With HISS, we obtain for HgZn2Co3Zr3 [Amm2] (-4.5% biaxial strain in the (001) plane, other dimensions held) an electronic density of states near the Fermi level (within about 0.4 eV) of 0.326 states/eV per atom, a degree of spin polarisation around E_F of 15.66 % and a largest single-site spin moment (m_max) of 1.749 μB.
Calculations on Fe2CaSi2 [I4/mmm] (at 2 GPa) with r²SCAN+SOC yield an electronic density of states near the Fermi level (within about 0.2 eV) of 0.414 states/eV per atom, a largest single-site spin moment (m_max) of 2.208 μB and a maximum absolute local orbital moment of 0.057 μB.
Calculations on PdSe2 [C2/c] with RPA@r²SCAN yield an E_form of -0.31 eV/atom.
With PET-MAD-S 1.6 (machine-learned potential), we obtain for BaSb [C2/m] an energy per atom referenced to the P-62m structure of 34.77 meV/atom.
With PET-OMAD-S (machine-learned potential), we obtain for HfZr3CN2 [Imm2] a volume of 13.7 Å^3/atom.
With PET-OMat-S (machine-learned potential), we obtain for Zn2Cu2Pd [R-3m] (remark: without LO-TO splitting) a highest Γ-point phonon frequency of 207 1/cm.
Calculations on Au5CaSi2 [Immm] (-0.5% uniaxial strain along [010]) with LDA yield an electronic density of states near the Fermi level (within about 0.2 eV) of 0.313 states/eV per atom.
Calculations on SnPb3SeTe3 [R3m] with r²SCAN yield a volume of 32.9 Å^3/atom.
With MACE-MPA-0 (machine-learned potential), we obtain for AlNbTi2 [P4/mmm] a compression modulus of 122 GPa.
Calculations on Pt3VSe6Te2 [P3m1] (+2% uniaxial strain along [11-20], other dimensions held) with rev-vdW-DF2 (remark: doubtful: the cells may differ in a second way, such as a distortion that only some of them made, so their differences needn't come from the stated change) yield an electronic density of states near the Fermi level (within about 0.4 eV) of 0.482 states/eV per atom.
With SOGGA, we obtain for BaSrHg2Sb2 [P-3m1] (at 2 GPa) an electronic density of states near the Fermi level (within about 0.2 eV) of 0.336 states/eV per atom.
With GGA-PBEsol, we obtain for WMoB [P4/mbm] a lattice parameter a of 5.520 Å, a c lattice constant of 4.740 Å, a crystal density of 13.36 g/cm3 and a mean nearest-neighbour (NN) spacing of 2.368 Å.